Simulation summary

Experimentally, CuO (C2/c) has an ordered moment of 0.6 μB (monoclinic, for Cu).
Q: What does PBE0 give for monoclinic CuO in C2/c?
A: The Cu spin moment is 0.70 μB.